Simulation summary

Crystal & System & Functional & Remark & Result \\
\hline
Sn solute at the Σ5(210)[001] STGB in fcc Ir & solute swapped for an Ir atom 1.8 Å from the plane of the boundary, one per 0.83 nm² of boundary area & r²SCAN & this method missed its lab check & solute segregation energy, referenced to a substitutional site in bulk Ir (negative values favour segregation) -0.74 eV \\
interfacial Ni in the Ir(111)/Ti-TiN(111) coincidence interface (Ti-terminated TiN) & Γ = 1/1.02 atoms/nm², 16:13 interface supercell, twisted by 13.9°, TiN lattice strained 0.8% and 0.8% & r²SCAN & not checked against measurements; an idealized interface, with no sites tried inside the TiN & ΔE_seg for the most stable segregation site, bulk Ir substitutional reference (negative = attractive) -0.25 eV \\